Calculated properties

At the optB88-vdW level, LiNbRhAl (F-43m) shows a polycrystalline shear modulus in the Voigt-Reuss-Hill approximation of 80.31 GPa, a VRH-averaged elastic modulus E of 204.8 GPa, a second-order elastic constant C$_{11}$ of 216.8 GPa, a second-order elastic constant C$_{12}$ of 119.2 GPa, a second-order elastic constant C$_{44}$ of 112.2 GPa and a polycrystalline Poisson's ratio ν (Hill average) of 0.275. According to PET-OMat-S (machine-learned potential), RbTiBr3 (P63/mmc) has a polycrystalline shear modulus in the Voigt-Reuss-Hill approximation of 5.25 GPa, a VRH-averaged elastic modulus E of 14.03 GPa, a second-order elastic constant C$_{11}$ of 23.95 GPa, a second-order elastic constant C$_{12}$ of 9.25 GPa, a second-order elastic constant C$_{13}$ of 7.96 GPa and a second-order elastic constant C$_{33}$ of 31.27 GPa. At the MACE-MPA-0 (machine-learned potential) level, NbS (I4$_{1}$md) shows a polycrystalline shear modulus in the Voigt-Reuss-Hill approximation of 87.80 GPa, a VRH-averaged elastic modulus E of 238.6 GPa, a second-order elastic constant C$_{11}$ of 423.1 GPa, a second-order elastic constant C$_{12}$ of 251.3 GPa, a second-order elastic constant C$_{13}$ of 213.8 GPa and a second-order elastic constant C$_{33}$ of 352.8 GPa. According to r2SCAN, ZrCrSb (Pnma) has a polycrystalline shear modulus in the Voigt-Reuss-Hill approximation of 54.18 GPa, a VRH-averaged elastic modulus E of 139.1 GPa, a largest local magnetic moment (spin contribution) of 3.441 Bohr magnetons, a polycrystalline Poisson's ratio ν (Hill average) of 0.284, a longitudinal acoustic velocity (polycrystalline average) of 4.941 km s⁻¹ and a transverse acoustic velocity v$_{T}$ in polycrystalline form of 2.715 km s⁻¹. At the PET-OMat-S (machine-learned potential) level, Y$_{2}$FeC$_{2}$ (C2/m) shows a polycrystalline shear modulus in the Voigt-Reuss-Hill approximation of 48.93 GPa, a VRH-averaged elastic modulus E of 126.9 GPa, a polycrystalline Poisson's ratio ν (Hill average) of 0.296, a longitudinal acoustic velocity (polycrystalline average) of 5.551 km s⁻¹, a transverse acoustic velocity v$_{T}$ in polycrystalline form of 2.986 km s⁻¹ and a θ$_{D}$ from elastic constants of 397.3 K. At the CHGNet 0.3.0 (machine-learned potential) level, SrCaFeGeO$_{6}$ (F$\bar{4}$3m) shows a polycrystalline shear modulus in the Voigt-Reuss-Hill approximation of 52.47 GPa, a VRH-averaged elastic modulus E of 140.5 GPa, a second-order elastic constant C$_{11}$ of 203.2 GPa, a second-order elastic constant C$_{12}$ of 117.0 GPa, a second-order elastic constant C$_{44}$ of 59.83 GPa and a polycrystalline Poisson's ratio ν (Hill average) of 0.339. At the r2SCAN level, YScCS (P6$_{3}$mc) shows a polycrystalline shear modulus in the Voigt-Reuss-Hill approximation of 83.06 GPa, a VRH-averaged elastic modulus E of 202.6 GPa, a second-order elastic constant C$_{11}$ of 227.8 GPa, a second-order elastic constant C$_{12}$ of 72.69 GPa and a second-order elastic constant C$_{13}$ of 56.23 GPa. According to MACE-MPA-0 (machine-learned potential), SrCu$_{2}$Ga$_{2}$ (P4/nmm) has a polycrystalline shear modulus in the Voigt-Reuss-Hill approximation of 11.53 GPa, a VRH-averaged elastic modulus E of 32.35 GPa, a second-order elastic constant C$_{11}$ of 98.06 GPa, a second-order elastic constant C$_{12}$ of 20.44 GPa, a second-order elastic constant C$_{13}$ of 46.73 GPa and a second-order elastic constant C$_{33}$ of 78.35 GPa. At the Stillinger-Weber (force field) level, Zn$_{3}$Hg$_{5}$Se$_{4}$Te$_{4}$ (P3m1) (Cm order with 50% unlike pairs) shows a polycrystalline shear modulus in the Voigt-Reuss-Hill approximation of 20.04 GPa, a VRH-averaged elastic modulus E of 53.42 GPa, a configurational energy relative to the ordered Cm structure containing 58% unlike pairs of -11.06 meV per atom, a polycrystalline Poisson's ratio ν (Hill average) of 0.333, a longitudinal acoustic velocity (polycrystalline average) of 3.314 km s⁻¹ and a transverse acoustic velocity v$_{T}$ in polycrystalline form of 1.658 km s⁻¹. At the SevenNet-0+D3(BJ) (machine-learned potential) level, Sr$_{2}$NiSeO$_{6}$ (I4/m) (remark: not the ground state) shows a polycrystalline shear modulus in the Voigt-Reuss-Hill approximation of 53.71 GPa, a VRH-averaged elastic modulus E of 142.8 GPa, a second-order elastic constant C$_{11}$ of 248.2 GPa, a second-order elastic constant C$_{12}$ of 83.90 GPa, a second-order elastic constant C$_{13}$ of 97.47 GPa and a second-order elastic constant C$_{33}$ of 205.2 GPa. According to SevenNet-l3i5 (machine-learned potential), Cs$_{2}$Ru$_{4}$As$_{3}$P (Amm2) has a polycrystalline shear modulus in the Voigt-Reuss-Hill approximation of 21.11 GPa, a VRH-averaged elastic modulus E of 54.72 GPa, a polycrystalline Poisson's ratio ν (Hill average) of 0.296, a longitudinal acoustic velocity (polycrystalline average) of 3.421 km s⁻¹, a transverse acoustic velocity v$_{T}$ in polycrystalline form of 1.842 km s⁻¹ and a θ$_{D}$ from elastic constants of 210.2 K. At the PBEsol level, ordered Sn$_{0.2}$Si$_{0.8}$C (P3m1) shows a polycrystalline shear modulus in the Voigt-Reuss-Hill approximation of 151.0 GPa, a VRH-averaged elastic modulus E of 361.3 GPa, a second-order elastic constant C$_{11}$ of 424.1 GPa, a second-order elastic constant C$_{12}$ of 98.57 GPa and a second-order elastic constant C$_{13}$ of 62.58 GPa. At the PET-OMat-S (machine-learned potential) level, Zr$_{3}$Ru$_{2}$Si$_{4}$ (C2/m) shows a polycrystalline shear modulus in the Voigt-Reuss-Hill approximation of 73.37 GPa, a VRH-averaged elastic modulus E of 190.2 GPa, a polycrystalline Poisson's ratio ν (Hill average) of 0.296, a longitudinal acoustic velocity (polycrystalline average) of 6.214 km s⁻¹, a transverse acoustic velocity v$_{T}$ in polycrystalline form of 3.345 km s⁻¹ and a θ$_{D}$ from elastic constants of 436.3 K. At the PET-MAD-S 1.6+D3(BJ) (machine-learned potential) level, LuHBrI (P-3m1) shows a polycrystalline shear modulus in the Voigt-Reuss-Hill approximation of 21.64 GPa, a VRH-averaged elastic modulus E of 53.12 GPa, a second-order elastic constant C$_{11}$ of 108.1 GPa, a second-order elastic constant C$_{12}$ of 25.08 GPa, a second-order elastic constant C$_{13}$ of 5.86 GPa and a second-order elastic constant C$_{33}$ of 41.15 GPa. According to MACE-MPA-0 (machine-learned potential), CoAg$_{2}$Cu$_{3}$Sn$_{6}$ (P3m1) has a polycrystalline shear modulus in the Voigt-Reuss-Hill approximation of 23.97 GPa, a VRH-averaged elastic modulus E of 64.19 GPa, a second-order elastic constant C$_{11}$ of 94.99 GPa, a second-order elastic constant C$_{12}$ of 57.96 GPa, a second-order elastic constant C$_{13}$ of 46.11 GPa and a second-order elastic constant C$_{33}$ of 107.9 GPa. At the PET-OMat-S (machine-learned potential) level, LaRuGa$_{3}$ (I4mm) shows a polycrystalline shear modulus in the Voigt-Reuss-Hill approximation of 14.31 GPa, a VRH-averaged elastic modulus E of 40.28 GPa, a second-order elastic constant C$_{11}$ of 87.83 GPa, a second-order elastic constant C$_{12}$ of 55.49 GPa, a second-order elastic constant C$_{13}$ of 63.77 GPa and a second-order elastic constant C$_{33}$ of 121.8 GPa.